Cs2CdNiF6 (Fm-3m), neutral F_i, cell size N_atoms = 30 by r²SCAN+rVV10 (remark: not the ground state) => net spin moment of the cell 7 μB, largest spin moment on one atom 1.881 μB
Ga7PAs6 (Cm), neutral V_Ga (site 6 of 7), cell size N_atoms = 42 by BLYP (remark: doubtful) => net spin moment of the cell 0.007 μB, largest spin moment on one atom 0.001 μB